wurtzite GaN [P6₃mc], Au_{Ga}, charge -1, spin 1/2, about C3v symmetry, nucleus: Ga with 4 N at 1.88 to 1.96 Å, 3.21 Å from the atom with the most spin, mean of 6 alike by PBEsol on HSE06 geometries -> quadrupole coupling eQVzz/h of ⁶⁹Ga -16.6 MHz, net spin on the atom (in its Voronoi cell) 0.000 electrons